First-principles data

crystal & space group & system & theory & remark & result \\
\hline
monoclinic Mn$_{2}$CoS$_{4}$ & C2/m, No. 12 & at a temperature of 300 K & r2SCAN & metallic, and in good metals electrons carry most of the heat; the lattice part leaves out scattering by electrons, so may be too high & lattice thermal conductivity 1.6 W m-1 K-1; lattice thermal conductivity without isotope scattering 1.6 W m-1 K-1; lattice thermal conductivity at a grain size of 100 nm 1.4 W m-1 K-1; phonon thermal diffusivity D$_{ph}$ 0.67 mm²/s; isochoric heat capacity per unit volume 2.32 MJ/(m³ K); heat-capacity-weighted anharmonic linewidth-to-frequency ratio in percent 6.3 \\
beta-silicon nitride & - & at a temperature of 600 K & r2SCAN & - & κ$_{L}$ along a 54 W m-1 K-1; lattice thermal conductivity along the b axis 54 W m-1 K-1; κ$_{lat}$ (c axis) 130 W m-1 K-1 \\
MgNiO2 & P4/mmm & at 300 K & r²SCAN+U & - & κ$_{L}$ along a 45 W m-1 K-1; lattice thermal conductivity along the b axis 45 W m-1 K-1; κ$_{lat}$ (c axis) 43 W m-1 K-1 \\
BaGeSe2 & Pmc21 & at 300 K & r²SCAN+rVV10 & - & lattice thermal conductivity 1.9 W m-1 K-1; lattice thermal conductivity without isotope scattering 1.9 W m-1 K-1; lattice thermal conductivity at a grain size of 100 nm 1.5 W m-1 K-1; phonon thermal diffusivity D$_{ph}$ 1.4 mm²/s; isochoric heat capacity per unit volume 1.39 MJ/(m³ K); heat-capacity-weighted anharmonic linewidth-to-frequency ratio in percent 2.4 \\
rhombohedral WHo$_{6}$O$_{12}$ & R-3, No. 148 & at a temperature of 600 K & r2SCAN & - & lattice thermal conductivity 2.3 W m-1 K-1; lattice thermal conductivity without isotope scattering 2.3 W m-1 K-1; lattice thermal conductivity at a grain size of 100 nm 1.9 W m-1 K-1; phonon thermal diffusivity D$_{ph}$ 0.79 mm²/s; isochoric heat capacity per unit volume 2.93 MJ/(m³ K); heat-capacity-weighted anharmonic linewidth-to-frequency ratio in percent 5.4 \\
monoclinic tungsten trioxide & P2$_{1}$/c, No. 14 & at a temperature of 300 K & r2SCAN & - & κ$_{L}$ along a 10 W m-1 K-1; lattice thermal conductivity along the b axis 5.9 W m-1 K-1; κ$_{lat}$ (c axis) 7.3 W m-1 K-1 \\
orthorhombic SnZnCa$_{2}$O$_{5}$ & Cmc2$_{1}$, No. 36 & at a temperature of 300 K & r2SCAN & - & lattice thermal conductivity 4.1 W m-1 K-1; lattice thermal conductivity without isotope scattering 4.1 W m-1 K-1; lattice thermal conductivity at a grain size of 100 nm 3.3 W m-1 K-1; phonon thermal diffusivity D$_{ph}$ 1.5 mm²/s; isochoric heat capacity per unit volume 2.63 MJ/(m³ K); heat-capacity-weighted anharmonic linewidth-to-frequency ratio in percent 2.6 \\
monoclinic CuCaBaO$_{3}$ & C2/m, No. 12 & at a temperature of 300 K & r2SCAN & - & lattice thermal conductivity 4.2 W m-1 K-1; lattice thermal conductivity without isotope scattering 4.2 W m-1 K-1; lattice thermal conductivity at a grain size of 100 nm 3.0 W m-1 K-1; phonon thermal diffusivity D$_{ph}$ 1.7 mm²/s; isochoric heat capacity per unit volume 2.44 MJ/(m³ K); heat-capacity-weighted anharmonic linewidth-to-frequency ratio in percent 2.7 \\
MnP-type zirconium monotelluride & - & at a temperature of 600 K & r2SCAN & metallic, and in good metals electrons carry most of the heat; by r2SCAN, their part is 9.1 W/(m K) at 300 K; the lattice part leaves out scattering by electrons, so may be too high & κ$_{L}$ along a 4.1 W m-1 K-1; lattice thermal conductivity along the b axis 3.5 W m-1 K-1; κ$_{lat}$ (c axis) 2.9 W m-1 K-1 \\
tetragonal YInAs$_{2}$O$_{8}$ & I-4m2, No. 119 & at a temperature of 300 K & r2SCAN & - & lattice thermal conductivity 5.6 W m-1 K-1; lattice thermal conductivity without isotope scattering 5.6 W m-1 K-1; lattice thermal conductivity at a grain size of 100 nm 4.2 W m-1 K-1; phonon thermal diffusivity D$_{ph}$ 2.3 mm²/s; isochoric heat capacity per unit volume 2.42 MJ/(m³ K); heat-capacity-weighted anharmonic linewidth-to-frequency ratio in percent 2.2 \\
tetragonal Ag$_{6}$SiO$_{8}$Se & I4$_{1}$/amd, No. 141 & at a temperature of 300 K & r2SCAN & - & lattice thermal conductivity 1.2 W m-1 K-1; lattice thermal conductivity without isotope scattering 1.2 W m-1 K-1; lattice thermal conductivity at a grain size of 100 nm 1.1 W m-1 K-1; phonon thermal diffusivity D$_{ph}$ 0.49 mm²/s; isochoric heat capacity per unit volume 2.37 MJ/(m³ K); heat-capacity-weighted anharmonic linewidth-to-frequency ratio in percent 5.4 \\
rhombohedral Ca$_{2}$AsI & R-3m, No. 166 & at a temperature of 600 K & r²SCAN+rVV10 & - & κ$_{L}$ along a 1.4 W m-1 K-1; lattice thermal conductivity along the b axis 1.4 W m-1 K-1; κ$_{lat}$ (c axis) 0.78 W m-1 K-1 \\